{"formula": "a-SiO2 (4.1 OH/nm²)", "case": "tetrakis(dimethylamido)hafnium adsorbed on a full inhibitor layer of 1,2,4-triazole (bound by triazole + OH* → C2H2N3* + H2O; 3.4 per nm²), lateral cell area: 1.45 nm²", "xc": "transition-state theory on ωB97M-V//r²SCAN+rVV10", "remark": "not checked against measurements; one patch of a glass that a learned potential made; the slab has a lower form; with estimated vibrations", "Arrhenius activation energy of molecular desorption at 250 °C [eV]": 1.12, "base-10 logarithm of the rate constant for desorption of the intact molecule in s⁻¹ at 150 °C": 8.5, "base-10 logarithm of the rate constant for desorption of the intact molecule in s⁻¹ at 250 °C": 11.0, "base-10 logarithm of the rate constant for desorption of the intact molecule in s⁻¹ at 350 °C": 12.8}
{"formula": "clean Ru(0001)", "case": "HfCl4 adsorbed on a full inhibitor layer of 2,2,6,6-tetramethyl-3,5-heptanedione (enol) (bound by Hthd → C11H19O2* + ½ H2; 1.9 per nm²), lateral cell area: 1.57 nm²", "xc": "transition-state theory on r²SCAN+rVV10", "remark": "not checked against measurements; with estimated vibrations", "Arrhenius activation energy of molecular desorption at 250 °C [eV]": 0.40, "log10 of the frequency factor for molecular desorption in s⁻¹ at 250 °C": 16.5, "base-10 logarithm of the rate constant for desorption of the intact molecule in s⁻¹ at 150 °C": 11.6, "base-10 logarithm of the rate constant for desorption of the intact molecule in s⁻¹ at 250 °C": 12.6}
{"formula": "a-HfO2 (6.7 OH/nm²)", "case": "(cyclopentadienyl)tris(dimethylamido)hafnium adsorbed on a full inhibitor layer of bis(dimethylamino)dimethylsilane (bound by SiMe2(NMe2)2 + H* → SiC4H12N* + C2H7N; 1.7 per nm²), less one molecule per cell,, lateral cell area: 1.19 nm²", "xc": "transition-state theory on HSE06-D3(BJ)//r²SCAN+rVV10", "remark": "not checked against measurements; one patch of a glass that a learned potential made; with estimated vibrations", "Arrhenius activation energy of molecular desorption at 250 °C [eV]": 1.58, "base-10 logarithm of the rate constant for desorption of the intact molecule in s⁻¹ at 150 °C": 0.2, "base-10 logarithm of the rate constant for desorption of the intact molecule in s⁻¹ at 250 °C": 3.8, "base-10 logarithm of the rate constant for desorption of the intact molecule in s⁻¹ at 350 °C": 6.3}
{"formula": "amorphous Al2O3 with 7.2 OH per nm²", "case": "tricarbonyl(cycloheptatriene)molybdenum adsorbed on a full inhibitor layer of ethanol (bound by EtOH + OH* → C2H5O* + H2O; 5.4 per nm²), less one molecule per cell,, 1.11 nm² cell", "xc": "transition-state theory on ωB97M-V//r²SCAN+rVV10", "remark": "not checked against measurements; one patch of a glass that a learned potential made; the slab has a lower form; with estimated vibrations", "Arrhenius activation energy of molecular desorption at 250 °C [eV]": 0.97, "base-10 logarithm of the rate constant for desorption of the intact molecule in s⁻¹ at 150 °C": 7.7, "base-10 logarithm of the rate constant for desorption of the intact molecule in s⁻¹ at 250 °C": 9.9, "base-10 logarithm of the rate constant for desorption of the intact molecule in s⁻¹ at 350 °C": 11.4}
{"formula": "a-Si3N4 slab terminated by NH2 (4.3 nm⁻²) and NH (4.3 nm⁻²)", "case": "MoCl5 adsorbed on a full inhibitor layer of pivalic acid (bound by tBuCOOH + NH2* → C5H9O2* + NH3; 3.4 per nm²), less one molecule per cell,, lateral cell area: 1.16 nm²", "xc": "transition-state theory on rev-vdW-DF2//r²SCAN+rVV10", "remark": "not checked against measurements; one patch of a glass that a learned potential made; the slab has a lower form; with estimated vibrations", "Arrhenius activation energy of molecular desorption at 400 °C [eV]": 0.92, "base-10 logarithm of the rate constant for desorption of the intact molecule in s⁻¹ at 250 °C": 10.2, "base-10 logarithm of the rate constant for desorption of the intact molecule in s⁻¹ at 400 °C": 12.2}
{"formula": "clean W(110)", "case": "MoCl5 adsorbed on a full inhibitor layer of benzaldehyde (bound by benzaldehyde → C7H5O* + ½ H2; 2.0 per nm²), less one molecule per cell,, lateral cell area: 1.48 nm²", "xc": "transition-state theory on rev-vdW-DF2//r²SCAN+rVV10", "remark": "not checked against measurements; with estimated vibrations", "Arrhenius activation energy of molecular desorption at 400 °C [eV]": 6.10, "base-10 logarithm of the rate constant for desorption of the intact molecule in s⁻¹ at 250 °C": -40.1, "base-10 logarithm of the rate constant for desorption of the intact molecule in s⁻¹ at 400 °C": -27.0, "base-10 logarithm of the rate constant for desorption of the intact molecule in s⁻¹ at 550 °C": -18.7}
{"formula": "bare TiN(100)", "case": "(cyclopentadienyl)trimethoxohafnium adsorbed, 1.16 nm² cell", "xc": "transition-state theory on optB88-vdW//r²SCAN+rVV10", "remark": "not checked against measurements; crowded by its periodic images", "Arrhenius activation energy of molecular desorption at 250 °C [eV]": 3.08, "base-10 logarithm of the rate constant for desorption of the intact molecule in s⁻¹ at 150 °C": -13.8, "base-10 logarithm of the rate constant for desorption of the intact molecule in s⁻¹ at 250 °C": -6.8, "base-10 logarithm of the rate constant for desorption of the intact molecule in s⁻¹ at 350 °C": -2.0, "base-10 logarithm of the rate constant for desorption of the intact molecule in s⁻¹ at 450 °C": 1.4}
{"formula": "clean Mo(110)", "case": "bis(ethylcyclopentadienyl)ruthenium adsorbed on a full inhibitor layer of butanethiol (bound by BuSH → C4H9S* + ½ H2; 5.9 per nm²), less one molecule per cell,, lateral cell area: 1.54 nm²", "xc": "transition-state theory on optB88-vdW//r²SCAN+rVV10", "remark": "not checked against measurements; with estimated vibrations", "Arrhenius activation energy of molecular desorption at 250 °C [eV]": 0.76, "base-10 logarithm of the rate constant for desorption of the intact molecule in s⁻¹ at 150 °C": 9.2, "base-10 logarithm of the rate constant for desorption of the intact molecule in s⁻¹ at 250 °C": 10.9, "base-10 logarithm of the rate constant for desorption of the intact molecule in s⁻¹ at 350 °C": 12.1}